DFT results

We ran r²SCAN on Rh3TaB [Pm-3m] (lattice parameters set to HfRh3B values) and found that its average DOS within approximately ±0.2 eV of the Fermi level is 1.319 states/eV per atom, its shear modulus (VRH average) is 28.56 GPa, its isotropic Young's modulus in the Voigt–Reuss–Hill (VRH) scheme is 82.44 GPa, its C11 is 382.7 GPa, its C12 is 171.3 GPa and its C44 is 6.75 GPa. When Al6MoNb [P4/mmm] (-1.5% strain applied along the [001] axis) is calculated with mBEEF, the average DOS within approximately ±0.2 eV of the Fermi level is 0.450 states/eV per atom, the E_strain is 2.718 meV/atom and the uniaxial stress (tension positive) is -3.552 GPa. We ran DFT-LDA on Bi2NiV6 [P-62m] and found that its average DOS within approximately ±0.2 eV of the Fermi level is 1.110 states/eV per atom. When ZrMoSi [I4/mmm] is calculated with TM, the average DOS within approximately ±0.2 eV of the Fermi level is 0.529 states/eV per atom.